Calculations on a neutral As monovacancy in gallium monoarsenide (GaAs) (32-site supercell, μ_Ga at the Ga-rich limit) with PBE (remark: doubtful: it includes the strain energy of another functional's geometry) yield a formation enthalpy of 2.28 eV.

With r2SCAN+D3(BJ), we obtain for Sb on the Te site (9-fold site) in trigonal TaW3S6Te2 in P3m1, #156 (1 out of 6) a density of states N(E) averaged over approximately EF ± 0.4 eV of 0.174 states/eV per atom.

With revPBE, we obtain for the (110) surface of MoGeSi in I4mm (7.0 Å film) a calculated bandgap energy of 0.00 eV.

With LAK, we obtain for the (11-20) surface of CuPt-ordered InAlP2 in R3m (6.1 Å film) (remark: doubtful: it includes the strain energy of another functional's geometry) a surface energy γ of 0.90 J/m^2.